* MnFeCo6 (space group Amm2), (100) surface, ending in MnCo3 over FeCo3: r²SCAN work function Φ 4.7 eV
* fluorite-type H2Ho(100), top layer half a plane of Ho, then 2 H: r²SCAN scalar surface stress ½ Tr f (positive if tensile) 0.5 N/m
* scheelite-type AgTcO4 (space group I41/a), (213) surface, ending in O over O, AgO2 and Tc, from the bulk band edges: r²SCAN electron affinity 5.6 eV
* Dy2O13Te5 (space group P-1): r²SCAN+rVV10 monolayer thickness between outermost atomic centers 10.78 angstrom, centre-to-centre layer separation in the crystal 10.46 angstrom, shortest interatomic distance between layers 2.75 angstrom
* baddeleyite-type HfO2, vacancy–vacancy complex (Vac_{O}–Vac_{O}): HSE (remark: at or just beyond a band edge in HSE06) transition level ε(3-/4-) measured from the VBM 5.92 eV, transition level ε(3-/4-) measured down from the CBM -0.24 eV
* FNa5Nd4O16Si4 (space group I-4), interstitial H (H_{i}): HSE (remark: 4f levels left out) transition level ε(+/-) measured from the VBM 4.25 eV, transition level ε(+/-) measured down from the CBM 2.08 eV
* AsS4Sc6(001) (space group Cmcm), top layer half a plane of ScAs, then Sc: r²SCAN specific surface energy 1.1 J/m²
* N3OTi4 (space group Pm-3m), neutral Ti vacancy defect (Vac_{Ti}), 3c position, (x, y, z) = (0, 0.5, 0.5), titanium-rich environment: r²SCAN ΔEf 1.4 eV
* C16H12CdN10S2(010) (space group P-1), top layer H, then H and C, from the bulk band edges: r²SCAN+rVV10 electron affinity 2.2 eV
* FNSr2(210) (space group Fd-3m), top layer N (out of Sr2N2F2), then Sr, Sr2NF2 (out of Sr2N2F2) and Sr, from the bulk band edges: r²SCAN IP 3.0 eV
* AsBi2Ca6P (space group P21/c), Pr replacing Ca (Pr_{Ca}), on the 4e position, fractional coordinates 0.25, 0.69, 0.05: r²SCAN+rVV10 with HSE06 band edges (remark: further charges may be stable) number of unpaired non-4f electrons (q = +1) 0.00, number of unpaired non-4f electrons (q = 0) 1
* HInO4Se (space group P-1), Ni replacing In (Ni_{In}), 2i position, fractional coordinates 0.11, 0.02, 0.19: r²SCAN with HSE06 band edges (remark: further charges may be stable) emission linewidth at 300 K for electron capture by the 0 charge state 0.66 eV
* β-Ga2O3, Mg–C complex (Mg_{Ga}–C_{O}): HSE (remark: the host may rearrange around C_O–Mg_Ga(+1)) net magnetic moment of the defect with charge +1 0 Bohr magnetons
* PX-phase O3PbTi, Cl replacing O (Cl_{O}), Wyckoff site 8h, x = 0.26, y = 0.55, z = 0: r²SCAN with HSE06 band edges zero-phonon energy for hole capture at a centre of charge 0 2.80 eV, Franck–Condon relaxation energy on hole trapping by the 0 charge state 0.75 eV, average vibrational quantum for hole capture by a center of charge 0 76 meV, lower bound to the Huang-Rhys S factor for hole capture at a centre in charge state 0 9.9, classical barrier height Eb for nonradiative h⁺ capture at q = 0 1.39 eV, Eem (radiative h⁺ capture, initial charge 0) 2.04 eV
* Ni2ZnGe (space group Fm-3m), (111) surface, ending in Zn over Ni and, on the other side, ending in Ni over Ge: r²SCAN surface energy γ̄ (mean of top and bottom surfaces) 1.45 J/m², half the trace of the mean surface stress tensor (tensile positive) 2.8 N/m
* Mg2N3Ta(100) (space group Cmc21), top layer Mg, then N: r²SCAN scalar surface stress ½ Tr f (positive if tensile) -0.3 N/m